First-principles data

amorphous InGaZnO4 of low density (5.24 g/cm³), O atom (bonded to 2 In and 1 Ga; 3.81 Å from the defect) at an O vacancy holding one H (charge +1; as H on metal; the missing O was bonded to 1 In, 1 Ga and 1 Zn; nearest metals Ga at 1.5 Å, Zn at 2.4 Å, In at 3.3 Å, Zn at 3.4 Å and Zn at 3.4 Å) | r2SCAN (remark: not checked against measurements; a learned potential made the glass; without the cell's charged background, about 0.2 eV higher per unit of positive charge; with the core hole its sign may differ) | initial-state O 1s core-level binding energy shift relative to the O average in the defect-free film -0.25 eV | initial-state ΔBE(O 1s) vs. the same atom without the defect -0.20 eV